First-principles data

Task: estimate the hybrid DFT (HSE06) result for the (100) face of Cu2Ag3Co (C2/m, #12) (8.2 Å slab).
Answer: density of states within about 0.2 eV of the Fermi level 0.310 states/eV per atom, spin polarisation near the Fermi level -5.06 % and largest spin moment on one atom 1.958 μB

Q: What does WC+SOC give for La2Pt2Mg (P4/mbm)?
A: The density of states within about 0.4 eV of the Fermi level is 0.726 states/eV per atom.

Task: estimate the DFT (r2SCAN) result for CdHgMg2SSe3 (Cm).
Answer: hole mass (harmonic mean over directions) 0.364 m_e and energy of mixing from Cd2Mg2SSe3 and Hg2Mg2SSe3 in the P3m1 structure 1.264 meV/atom

Task: estimate the DFT (PBEsol) result for Ni on the Ir site in D019 Ir3W (1 of 18 replaced).
Answer: density of states within about 0.4 eV of the Fermi level 0.590 states/eV per atom